Computed values

crystal & space group & system & functional & remark & result \\
\hline
a-InGaZnO$_{4}$ obtained at a quenching rate of 3 K ps⁻¹ & - & O atom (bonded to 2 In, 1 Ga and 1 Zn; 3.24 Å from the defect) at an O vacancy (charge 0; the missing O was bonded to 1 In, 1 Ga and 1 Zn; nearest metals Zn at 1.5 Å, In at 1.6 Å, Ga at 2.6 Å, Ga at 3.3 Å and In at 3.7 Å) & HSE06 on r²SCAN geometries & such values missed their lab check; a learned potential made the glass & ¹⁷O quadrupolar coupling constant C_Q 1.91 MHz \\
vacuum-separated Hf$_{0.5}$Zr$_{0.5}$O$_{2}$ (101) slab containing 3 cation planes and constructed from the tetragonal structure (space group P42/nmc) & - & orientation given in the axes of a 3.6 × 3.6 × 5.2 Å cell, Hf planes alternating with Zr planes, 4 H$_{2}$O per surface, in-plane cell area 45 Å² & r²SCAN+rVV10 & this method missed its lab check; the bare film is only metastable; it may have no barrier to the lower form; only metastable & total-energy change on adsorption per H$_{2}$O added to the pristine slab (negative if stabilizing) -1.263 eV \\
α-Al$_{2}$O$_{3}$(0001) hydroxylated to 15.3 bridging OH/nm² & - & reaction O-H* + (O)2GaEt* → (O)3Ga* + C2H6 (later ligand exchange; following O-H* + GaEt3 → O-GaEt2* + C2H6 and then O-H* + O-GaEt2* → (O)2GaEt* + C2H6; the grafted Ga is bonded to two O and one OH of the surface), in-plane supercell area of 1.37 nm² & r²SCAN+rVV10 & this method missed its lab check on barriers & reaction barrier 1.56 eV; reverse barrier from the adsorbed products 1.24 eV \\
Br-doped wurtzite CdSe (P6₃mc) with Br on 1.39% of the Se sites (2.4×10²⁰ cm⁻³) & - & periodic neutral dopants, pristine r2SCAN+rVV10 cell & r²SCAN & not checked against measurements & spin-orbit-induced change in the band-filling energy E$_{F}$ − E$_{c}$ of the undoped host at equivalent rigid-band electron doping 0.003 eV \\
Ge-Ge bond cleavage in Ge(GeH$_{3}$)(OH)$_{2}$-GeH$_{3}$ (a cluster model of germanium) by HF$_{2}$⁻ in aqueous solution & - & associative attack at 1 molar etchant, with 6 more water molecules included explicitly & LC-ωPBE-D3(BJ)/SMD//B3LYP-D4 & this method missed its lab check; the change with temperature is unreliable; ωB97M-V's barriers for Ge and SiGe are far above those from measured etch rates & log10 of the per-bond transition state theory rate in s⁻¹ at 80 °C in 1 M etchant -9.2 \\
product complex of the gas-phase abstraction Ir(acac)(CO)2 + O → Ir(CH3C(O)CHC(CH2)O)(CO)2 + OH & - & triplet; acac: acetylacetonate & PW6B95-D3(BJ)//ωB97X-D3(BJ) & not checked against measurements & enthalpy relative to the separated reactants at 298 K -137.2 kJ/mol \\
monoclinic zirconium(IV) oxide & #14 & complex of Hf replacing Zr and Ti replacing Zr, charge -2, spin 1, about C1 symmetry, nucleus: O with 2 Zr at 1.98 to 2.08 Å and 1 Ti at 2.15 Å, 2.15 Å from the atom with the most spin & HSE & - & a$_{iso}$(¹⁷O) 1.35 MHz; ¹⁷O anisotropic hfi parameter (A∥ − a)/2 0.47 MHz; nuclear quadrupole coupling constant of ¹⁷O 0.37 MHz; quadrupolar asymmetry parameter η$_{Q}$ 0.81; local spin population from Voronoi analysis 0.019 electrons; p contribution to the site's PAW-sphere spin magnetisation -0.006 electrons \\
4H-SiC & P63mc & C on Si's site next to vanadium (V, which isn't a vacancy) on Si's site, 4H polytype, charge -1, spin 1, on the quasi-cubic site of Si and the quasi-cubic site of Si, about C1 symmetry, nucleus: Si with 4 C at 1.85 to 1.91 Å, 3.06 Å from the atom with the most spin & HSE & the isotropic part lacks core polarization & ²⁹Si principal hyperfine coupling constant (smallest in magnitude) -17.0 MHz; intermediate-magnitude principal value of the ²⁹Si hyperfine tensor -17.4 MHz; silicon-29 hyperfine interaction along the principal axis of strongest coupling -19.6 MHz \\